DFT results

monoclinic Hg$_3$In$_3$AsP$_2$Se$_3$ (Cm, No. 8) by HSE06 -> cell volume per atom 27.8 Å^3/atom